DFT results

r2SCAN gives the Sc_Mg–B_Mg pair in MgO (Fm-3m) (defect charge 0, C1 point symmetry) an average B–O bond length over 2 bonds to the defect B of 1.487 Å and a total spin magnetic moment of 0 μ_B.